First-principles data

Compound & Symmetry & Functional & Total magnetic moment per atom [Bohr magnetons per atom] \\
\hline
Hf3ZrNb2Al2 & Pmmm & DFT (r2SCAN) & 0.00 \\